At the ωB97M-V/SMD//B3LYP-D4 with no outer waters level, the aqueous conversion of [Ge(C2H4NO2)(OH)3(H2O)] (distorted octahedral, singlet, ligand bound by 1 amine N and 1 carboxyl O) to [Ge(C2H5NO2)(OH)4] (trigonal bipyramidal, singlet, ligand bound by 1 carboxyl O, protonated at amine N) (balanced by liquid water; ligand, in any protonation state: glycinate) (remark: not checked against measurements) shows a standard Gibbs energy change at 25 °C of 3.7 kJ/mol. At the transition-state theory on optB88-vdW//r2SCAN+rVV10 level, trichloro(cyclopentadienyl)hafnium adsorbed on a full inhibitor layer of butanethiol (bound by BuSH → C4H9S* + ½ H2; 5.7 per nm²), less one molecule per cell, on bare Ru(0001) slab (in-plane cell area 1.57 nm²) (remark: not checked against measurements; with estimated vibrations) shows a log10 of the rate constant of molecular desorption in s⁻¹ (150 °C) of 10.4, a log10 of the rate constant of molecular desorption in s⁻¹ (250 °C) of 11.9 and a log10 of the rate constant of molecular desorption in s⁻¹ (350 °C) of 12.8. At the ωB97X-D3(BJ) level, the ligand redistribution PtF6(g) + AlH(CH3)2(g) → PtHF5(g) + Al(CH3)2F(g) shows a Al-F distance (new bond in the second product) of 1.67 Å, a Al-F Mayer bond order (new bond in the second product) of 1.06 and a Hirshfeld charge on the Al in the second product of 0.65 e. At the ωB97M-V/SMD//B3LYP-D4 level, the breaking of the In-Sb bond in a cluster model of InSb, InCl2(H2O)-SbH2, on reaction with H3PO4 in the aqueous phase (with 3 extra explicit water molecules and 1 M etchant, route where the new group first attaches to the metal) (remark: this method missed its lab check; includes the metal's uptake of water; the metal may hold too few waters) shows an electronic energy of the product complex relative to the separated reactants of -23.5 kJ/mol. According to transition-state theory on r2SCAN+rVV10, one H2 molecule in hydrogenated a-C containing 36 atom % H (C96H54 supercell) (bottleneck site of one cell, centred 1.64 Å from the nearest atom of the original gas-free glass, encircled by 23 C ring atoms, nearest contact hydrogen to hydrogen at 1.73 Å) (remark: this method missed its lab check on average over such films; the glass is a bond-switching model; uncertain by an order of magnitude or more; a real film may be far more permeable) has a log10 of the permeability in mol/(m s Pa) (that cell's, dilute gas, 25 °C) of -27.3, a log10 of the permeability in mol/(m s Pa) (that cell's, dilute gas, 200 °C) of -22.2 and a log10 of the permeability in mol/(m s Pa) (that cell's, dilute gas, 400 °C) of -19.5. According to LAK on r2SCAN geometries, an In atom (neighbours O at 2.09, 2.17, 2.19, 2.20 and 2.20 Å; nearest metal Zn at 2.89 Å; 2.5 Å from the defect) at an O vacancy (charge +2; the missing O was bonded to 2 In and 1 Ga; nearest metals Ga at 2.4 Å, In at 2.5 Å, In at 2.5 Å, Ga at 3.0 Å and Zn at 3.1 Å) in amorphous form of InGaZnO4 (remark: such values missed their lab check, which had only other elements; a learned potential made the glass) has a quadrupole coupling C_Q of ¹¹⁵In of 269 MHz and a field-gradient asymmetry η of 0.49. According to PBEsol ΔSCF on r2SCAN+rVV10 geometries, a Cl atom (in Cl5Si2; bonded to Si; one of 5 alike) of the adsorbed product of the step N-H* + Si2Cl6 → N-Si(SiCl3)Cl2* + HCl (SiCl3 = trichlorosilyl) on (0001) face of beta-Si3N4 bearing 6.0 NH2 and 6.0 NH species per square nanometre (adsorbed at a surface density of 0.67 × 10¹⁴ per cm²) (remark: not checked against measurements; the product may have lower forms) has a core-level Cl 2p3/2 binding-energy shift (relative to Cl bonded to Si in gaseous Si2Cl6) of -1.75 eV. At the scalar-relativistic r2SCAN level, a neutral Ni atom interacting with a neutral Cd atom in vacuum (lowest-lying state found, unrestricted orbitals) shows an expectation value of S² (1.3 Å apart) of 0.00, an expectation value of S² (1.4 Å apart) of 0.14, an expectation value of S² (1.5 Å apart) of 0.18, an expectation value of S² (1.6 Å apart) of 0.20, an expectation value of S² (1.8 Å apart) of 0.42 and an expectation value of S² (2 Å apart) of 2.03. According to PBEsol on r2SCAN+rVV10 geometries, a free-standing (001) slab of polar orthorhombic (Pca21) ZrO2 with 6 cation layers (polar axis c, with 1 × (O²⁻ added on the positive face and O²⁻ taken off on the negative face) per 27 Å² cell, faces named by its polarization as cut) (remark: not checked against measurements; the film left that phase as it relaxed, and what it became depends on the search) has an excess energy per surface area (mean of both faces, relative to the crystal) of 1.530 J/m², an energy relative to the bulk monoclinic (P21/c) phase of 477.1 meV per cation and a vacuum level at the polarization's positive face minus that at its negative face of -0.27 eV. At the rev-vdW-DF2 level, cyclo[CH2CH2CH2CHCHCH] adsorbed on Al-terminated Al3Ti(110) shows a net Bader charge on the adsorbate of -0.81 e, a work function change on adsorption (one adsorbate per 1.4 nm²) of -0.30 eV and a highest harmonic wavenumber of the adsorbate of 3036 cm-1. According to r2SCAN-D4/SMD//B3LYP-D4, the aqueous cleavage of the Si-Si bond of SiF-Si under the dimer of a nine-atom cage cut from Si(100) and capped with H (a cluster model of silicon) by F⁻ (3 added explicit waters, c(etchant) = 1 mol/L, along the associative path) (remark: this method missed its lab check; the change with temperature is unreliable; rough, as its top isn't a saddle) has a log10 of the Eyring rate per bond in s⁻¹ (80 °C, 1 mol/L of etchant) of 1.7. According to rev-vdW-DF2//r2SCAN+rVV10, the reaction NH2(surface) + 1/2 Cl2(g) → Cl(surface) + 1/2 N2(g) + H2(g) on AlN(10-10), with one NH2 on each top Al and one H on each top N, after replacing 1.1 NH2 per nm² by Cl (0.93 nm² cell) (remark: not checked against measurements) has a mean reaction energy (from zero up to this coverage) of -1.00 eV. According to rev-vdW-DF2 on r2SCAN+rVV10 geometries, one triplet O2 molecule in Si36F8O68 model of FSG (SiOF) containing 7 atom % F (min.-energy site, 1 cell, d(center–nearest atom) = 3 Å in pristine glass, min. contact d(O···O) = 3.08 Å) (remark: not checked against measurements; the glass is a bond-switching model; the search can miss sites where the gas takes an electron or reacts) has a solution energy (from the free gas, negative if bound) of -0.22 eV. According to scalar-relativistic CCSD(T), an isolated pair of neutral Al and As atoms (lowest electronic state found, relative to the separate atoms) (remark: not checked against measurements) has an interaction energy (1.1 Å apart) of 45.77 eV, an interaction energy (1.2 Å apart) of 30.77 eV, an interaction energy (1.3 Å apart) of 20.48 eV, an interaction energy (1.4 Å apart) of 13.22 eV, an interaction energy (1.5 Å apart) of 8.089 eV and an interaction energy (1.6 Å apart) of 4.509 eV. At the r²SCAN level, an extra Ca atom in FSG dielectric (SiOF) (7% F) (+2 charge state, average over supercells) (remark: not checked against measurements; the glass is a bond-switching model) shows a barrier to migrate 10 Å from its lowest site of 0.96 eV. At the HSE06 ΔSCF level, an O atom (bonded to 2 Si at 1.64 to 1.69 Å with an angle of 144°; 3.4 Å from the defect's centre; 1.2 Å into the amorphous SiO2 from the Si/SiO2 interface at the channel's lower face) at a Si dangling bond (backed by three Si) (charge 0; spin moment 1 μB; 0.5 Å into the Si from the Si/SiO2 interface at the channel's lower face) in a stack of HfO2/nitrided SiO2/Si(001) (remark: atoms' shifts narrowly missed their lab check; one small model of the interface; the mean of any spin-split line) shows a core-level O 1s binding-energy shift (relative to the mean line inside the amorphous SiO2 on the channel's upper face without the defect) of -0.22 eV. At the r2SCAN+rVV10 level, butylphosphonic acid adsorbed on bare W(110) (1.13 nm² cell) shows a molecular adsorption energy (negative if bound) of -2.02 eV. At the CCSD(T)//ωB97X-D3(BJ) level, the gas-phase dissociative ionization e⁻ + CoClBr2 → CoBr2 + Cl⁺ + 2 e⁻ (remark: not checked against measurements; a large triples correction) shows a thermochemical threshold energy at 0 K of 14.80 eV. At the ωB97X-D3(BJ) level, the gas-phase proton-transfer reaction WF6 + HCOOH → W(HCOO)F5 + HF shows a W-O distance (new bond in the first product) of 1.87 Å, a W-O Mayer bond order (new bond in the first product) of 1.13, a Hirshfeld charge on the W in the first product of 0.97 e, a H-F distance (new bond in the second product) of 0.93 Å and a H-F Mayer bond order (new bond in the second product) of 0.97. According to HISS, Ir_{i} in monoclinic HfO2 (space group P2_1/c) (μ_tot(q = 0) = 1 μB, μ_tot(q = -1) = 0 μB, q = -1 in a metastable atomic configuration) (remark: one charge is never the lowest (negative U); the host also self-traps holes; such barriers missed their lab check, and real ones can be far lower) has a Marcus capture barrier (hole capture at charge -1) of 1.95 eV. According to HSE06 ΔSCF on r2SCAN+rVV10 geometries, a surface O atom (bonded to Si, and to Mo of the adsorbate; 0.4 Å below the adsorbate-free surface's top heavy atom) beside the adsorbed product of the step O-MoCl4* + AlHMe2 → O-MoHCl3* + AlMe2Cl (earlier: MoCl5 binds at O-H and loses Cl as HCl) on silanol-terminated SiO2 (α-cristobalite, (101) face) with 4.9 single ≡Si–OH sites per nm² (adsorbed at a surface density of 0.61 × 10¹⁴ per cm²) (remark: its lab check passed, but had no case like this; the product may have lower forms) has a core-level O 1s binding energy (from the vacuum level of the adsorbate-free surface, calibrated to one measured line) of 538.56 eV and a core-level O 1s binding-energy shift (relative to the substrate's own line) of 0.61 eV. At the r2SCAN+rVV10 level, the reaction SiH2Cl2(g) → SiHCl2* + H* (dissociative adsorption) at the two atoms of the upper terrace's last dimer (bare Si and bare Si) on rebonded SB steps on clean Si(001)-(2×1) (in-plane supercell area 4.73 nm²) (remark: the steps were kept buckled, though a level form with spins is lower in some methods) shows a length of the new Si-Si bond in the product of 2.33 Å and a length of the new H-Si bond in the product of 1.49 Å. At the LDA on r2SCAN geometries level, slip by 1/2[1-10] on the (001) plane in TiSi2 (space group Fddd) (slip between adjacent atomic layers 2.13 Å apart, cell setting with b < a < c) (remark: not checked against measurements) shows a unstable stacking fault energy (also relaxed sideways) of 1327 mJ/m². According to RPBE//r2SCAN+rVV10, the reaction H2S(g) → S(surface) + H2(g) on S adsorbed on clean Ir(111), coverage 7.9 nm⁻² (0.76 nm² slab cell) (remark: r2SCAN+rVV10 missed its lab check) has a mean reaction energy (from zero up to this coverage) of -1.05 eV. At the r2SCAN + T-matrix and Boltzmann transport level, N_{O} in wurtzite BeO (1 × 10²⁰ cm⁻³ neutral defects, each with 1 unpaired spin) (remark: this method missed its lab check; leaves out scattering by the defect's spin or reorientation) shows a mean phonon-defect scattering rate from the force-constant change alone (3 THz) of 3.6 ns⁻¹, a mean phonon-defect scattering rate from the force-constant change alone (4 THz) of 14 ns⁻¹, a mean phonon-defect scattering rate from the force-constant change alone (6 THz) of 98 ns⁻¹, a mean phonon-defect scattering rate from the force-constant change alone (8 THz) of 140 ns⁻¹, a mean phonon-defect scattering rate from the force-constant change alone (12 THz) of 69 ns⁻¹ and a mean phonon-defect scattering rate from the force-constant change alone (16 THz) of 57 ns⁻¹. According to r2SCAN+rVV10, Pca2_1 Hf0.5Zr0.5O2:(La,Si) with 12.5% La and 6.25% Si on the cation sublattice and 3.12% charge-compensating V_O on the O sublattice (zero external stress, one Hf13Zr13La4Si2O62 SQS supercell, one domain, index 1 for the long axis and 3 for the polar axis, pointing along P relative to fluorite) (remark: not checked against measurements) has a piezoelectric constant d31 of -2.2 pm/V, a piezoelectric constant d32 of -3.9 pm/V, a piezoelectric constant d15 of 0.4 pm/V and a piezoelectric constant d24 of 7.7 pm/V. According to rev-vdW-DF2, Al(C2H5)3 on the Al/Ni-terminated (110) surface of NiAl at an initial CH2CHCH2 coverage of 2.1 nm⁻² (slab cell with a surface area of 0.94 nm²) has a net Bader charge on the adsorbate of -0.14 e, a work function change on adsorption of 0.42 eV and a highest harmonic wavenumber of the adsorbate of 2987 cm-1. According to transition-state theory with Eckart tunneling on ωB97M-V//ωB97X-D3(BJ), the gas-phase abstraction Ga(C2H5)3 + OH → Ga(C2H4)(C2H5)2 + H2O (remark: in ωB97M-V at 300 °C it's limited by collisions, so only an upper bound; overstated, as the saddle lies below the reactants) has a log10 of the reaction probability per collision (100 °C, high-pressure limit) of 0.0, a log10 of the reaction probability per collision (200 °C, high-pressure limit) of 0.0, a log10 of the reaction probability per collision (300 °C, high-pressure limit) of 0.0 and a log10 of the reaction probability per collision (400 °C, high-pressure limit) of 0.0. At the ωB97M-V//PBE0-D3(BJ) level, gaseous Hf(NMe2)2 shows a ground-state spin multiplicity of 1. At the PBE0-D3(BJ) level, the gas-phase reaction LaCl2(NCO) → LaCl2 + NCO shows a La-N distance to the leaving ligand in the reactant of 2.258 Å, a total Wiberg-Mayer bond order to the leaving ligand of 0.84, a relaxed force constant of the bond that breaks of 194 N/m, a Bader charge on the leaving ligand in the reactant of -0.73 e and an electronic dissociation energy to unrelaxed fragments of 512 kJ/mol. At the ωB97M-V//ωB97X-D3(BJ) level, the gas-phase dissociation Nb(NtBu) → Nb + NtBu (remark: not checked against measurements; unsure, as CCSD(T) disagrees) shows a bond dissociation energy at 0 K of 5.04 eV. At the rev-vdW-DF2 level, a bilayer of α-In2Se3-type Ga2S3 (fourfold side down) midway between AbBcA BaAcB and AbBcA CbBaC stacking (sites labeled bottom to top, uppercase for anions and lowercase for cations) (remark: not checked against measurements; sensitive to the choice of valence shells) shows an energy relative to AbBcA BaAcB stacking of 15.57 meV per unit cell and an interlayer spacing between the facing atomic planes of 3.219 Å.